Computed values

crystal, symmetry, case, functional, result, experiment
cubic SrHfF₆, #225, R3̄ starting geometry, HSE06 hybrid DFT, calculated lowest direct band-gap energy E_dir 9.282 eV; ΔE (vs. Fm3̄m phase) 0.00 meV atom⁻¹, -
trigonal Sr₂CN₂F₂, #164, +0.5% [11̄00] uniaxial strain, HSE06 hybrid DFT, "calculated lowest direct band-gap energy E_dir 4.956 eV; elastic strain energy 0.093 meV atom⁻¹; uniaxial stress (+ tensile, − compressive) 0.352 GPa", -
rhombohedral ZnSiN₂, #160, [11̄00]–[0001] shear strain: +4.5%, HSE06 hybrid DFT, calculated lowest direct band-gap energy E_dir 2.012 eV, -
AlTe, R3m, -, rev-vdW-DF2, calculated lowest direct band-gap energy E_dir 1.505 eV, -
orthorhombic CSe₂, #64, at p = 6 GPa, HSE06+D3, calculated lowest direct band-gap energy E_dir 1.800 eV, -
AlSb, -, +1% [110] uniaxial strain, r2SCAN meta-GGA, calculated lowest direct band-gap energy E_dir 1.924 eV, "AlSb (F-43m): smallest direct gap 2.22 eV (single crystal, 300 K, p-type, electroreflectance)"
triclinic RbCdSbBr₃Cl₃, #1, -0.8% [100] uniaxial strain, HSE06 hybrid DFT, calculated lowest direct band-gap energy E_dir 3.970 eV, -
monoclinic HgGa₂Se₂Te₂, #5, -, DFT (PBEsol), calculated lowest direct band-gap energy E_dir 0.626 eV, -
trigonal SrInSiH, #156, -, r²SCAN+rVV10, calculated lowest direct band-gap energy E_dir 1.411 eV, -
orthorhombic SiSe₂, #72, at p = 8 GPa, GW (G0W0@HSE06), calculated lowest direct band-gap energy E_dir 2.627 eV, -
Al3P2As, Imm2, -, HSE06 hybrid DFT, calculated lowest direct band-gap energy E_dir 2.311 eV, -
trigonal Cd₃SnS₂Te₂, #156, at p = 6 GPa, evGW@r²SCAN, calculated lowest direct band-gap energy E_dir 1.398 eV, -
rhombohedral ordered Sc₀.₅Al₀.₅N, #166, -, DD-r²SCANH, calculated lowest direct band-gap energy E_dir 3.943 eV, -
cubic AgBC₄N₄, #215, -, MVS, calculated lowest direct band-gap energy E_dir 4.741 eV, -
triclinic BaAg₂GeSSe₃, #1, -, evGW0@r²SCAN, calculated lowest direct band-gap energy E_dir 1.668 eV, -
monoclinic Ga₂Al₂Te₃Se₃, #8, -, DD-PBE0, calculated lowest direct band-gap energy E_dir 1.413 eV, -